{"compound": "InGaF₆", "space_group": "P3̄1c", "method": "r2SCAN", "stiffness coefficient c11 [GPa]": 69.5, "stiffness coefficient c12 [GPa]": 17.5, "stiffness coefficient c13 [GPa]": 35.8, "stiffness coefficient c33 [GPa]": 115, "stiffness coefficient c44 [GPa]": 56.5, "stiffness coefficient c15 [GPa]": -10.7}
{"compound": "C₇H₄S₃", "space_group": "C2/c", "method": "r2SCAN+rVV10", "stiffness coefficient c46 [GPa]": -1.2}
{"compound": "Y3AgIn2", "space_group": "P4/mmm", "method": "r2SCAN", "real dielectric function ε1(633 nm)": -0.67, "imaginary part of the dielectric constant at a wavelength of 633 nm": 24}
{"compound": "RbEuPS4", "space_group": "P21/m", "method": "r2SCAN+rVV10", "spin splitting between the valence band edges [eV]": 2.45, "fully spin-polarised energy range at the bottom of the conduction band [eV]": 0.01}
{"compound": "Cs₂TlBi", "space_group": "P2₁/m", "method": "r2SCAN + spin-orbit coupling", "magnitude of the valence-band spin splitting [meV]": 0.00, "valence-band spin-splitting strength αv [eV Å]": 0.00, "spin splitting of the conduction band [meV]": 0.00, "k-linear conduction-band spin-splitting coefficient [eV Å]": 0.00}
{"compound": "LaO(NO₃) (lanthanum oxide nitrate)", "space_group": "Pmmn", "method": "r2SCAN", "⟨q_Bader⟩(La) [e]": 2.21, "⟨q_Bader⟩(N) [e]": 0.93, "⟨q_Bader⟩(O) [e]": -0.79}
{"compound": "Cs₃U₂Ge₂O₁₁", "space_group": "P2₁/c", "method": "r2SCAN+U", "n(Cs 5p) per atom summed over filled states": 5.9, "occupied Cs 5p band center relative to the valence band maximum [eV]": -7.59, "n(U 6d) per atom summed over filled states": 1.6, "occupied U 6d band center relative to the valence band maximum [eV]": -3.96, "n(U 5f) per atom summed over filled states": 2.5, "occupied U 5f band center relative to the valence band maximum [eV]": -2.18}
{"compound": "TlSc₂IO₈", "space_group": "Cmmm", "method": "HSE06", "theoretical band-gap energy [eV]": 2.97}
{"compound": "Cu₃S₂Cl₂", "space_group": "P2/m", "method": "HSE06", "theoretical band-gap energy [eV]": 0.00}
{"compound": "Fr₃Pt₂O₄", "space_group": "Cmcm", "method": "r2SCAN", "conduction-band density-of-states effective mass [mₑ]": 13, "effective density of states for electrons at room temperature [cm^-3]": 1.1e+21, "CB1–CB2 separation within the CBM spin channel [eV]": 0.00, "effective mass of a hole (m*h) [mₑ]": 2.5, "hole density-of-states effective mass [mₑ]": 6.0, "Nv at room temperature [cm^-3]": 3.7e+20}
{"compound": "GdAl3C3", "space_group": "P63/mmc", "method": "r2SCAN", "magnetisation μ0M [T]": 0.92, "spin polarisation P(EF) [%]": 100}
{"compound": "CoNiCuGa", "space_group": "F4̄3m", "method": "r2SCAN", "ΔEf [eV/atom]": -0.12}
{"compound": "MgPd₆In", "space_group": "P6̄m2", "method": "r2SCAN", "volume per atom [Å³ per atom]": 15.7}
{"compound": "La₂MnGa₆", "space_group": "Fm3̄m", "method": "r2SCAN", "remark": "metallic, and in good metals electrons carry most of the heat", "Pugh ratio (K/G)": 1.57, "P-wave velocity VP [km s⁻¹]": 4.38, "shear wave velocity [km s⁻¹]": 2.57, "mean sound velocity vm [km s⁻¹]": 2.85, "characteristic Debye temperature Θ [K]": 310, "κL,min [W m⁻¹ K⁻¹]": 0.71}
{"compound": "Na₃CuAs₃", "space_group": "C2/m", "method": "r2SCAN", "unscreened plasma frequency [eV]": 2.61, "rms Fermi velocity ⟨v_F²⟩^(1/2) [×10⁵ m/s]": 4.69, "resistivity–mean free path product (ρλ) [×10⁻¹⁶ Ω m²]": 34.5, "smallest principal plasma frequency [eV]": 1.89, "maximum Drude plasma frequency [eV]": 3.39, "best-axis ρλ [×10⁻¹⁶ Ω m²]": 21.0}
{"compound": "Ba2InGa3Ge4", "space_group": "P-4m2", "method": "r2SCAN", "unscreened plasma frequency [eV]": 5.34, "rms Fermi velocity ⟨v_F²⟩^(1/2) [×10⁵ m/s]": 9.05, "resistivity–mean free path product (ρλ) [×10⁻¹⁶ Ω m²]": 17.3, "smallest principal plasma frequency [eV]": 1.32, "maximum Drude plasma frequency [eV]": 6.47, "best-axis ρλ [×10⁻¹⁶ Ω m²]": 12.0}